Simulation summary

| Compound | System | Functional | Remark | Mean in-plane Young's modulus of the sheet [N/m] |
|---|---|---|---|---|
| GeSe | two-dimensional crystal | PET-OMAD-S (machine-learned potential) | - | 32.47 |
| C | two-dimensional crystal | PBE+D3(BJ) | - | 349.9 |
| WSSe | two-dimensional crystal | PET-OMat-S (machine-learned potential) | - | 117.5 |
| ScBiSe2Te | two-dimensional crystal | DFT-PBE | - | 65.77 |
| PbTiO3 | two-dimensional crystal | PET-OMAD-S (machine-learned potential) | doubtful | 83.93 |
| BN | sheet | r2SCAN+D3(BJ) | - | 290.5 |
| LuInAsCl | two-dimensional crystal | PBE+D3(BJ) | - | 54.69 |
| WS2 | two-dimensional crystal | MS2 | - | 150.6 |
| MoSe2 | sheet | Stillinger-Weber (force field) | - | 103.2 |
| PbPSe3 | sheet | DFT-PBEsol | - | 15.94 |
| PbCl2 | two-dimensional crystal | MACE-MPA-0 (machine-learned potential) | - | 13.68 |
| ordered W0.5Mo0.5Se2 | two-dimensional crystal | MACE-MPA-0+D3(BJ) (machine-learned potential) | - | 123.9 |